When a C-for-B substitution neighboring interstitial H in c-BN (charge 0, C3v symmetry, local vibrational mode: the highest of 2, mainly a stretch of C-H) is calculated with DFT-r2SCAN (remark: rough, as the stretch pulls hard on its neighbours), the harmonic frequency is 2807 cm-1, the harmonic frequency with the defect's H replaced by D is 2055 cm-1 and the harmonic wavenumber ν̃ with the defect's carbon-12 atom replaced by carbon-13 is 2802 cm-1.